At the DFT-PBEsol level, Hf3NiSi4 (Pm) shows a mean distance from the Hf site to its first shell of neighbours of 2.809 Å.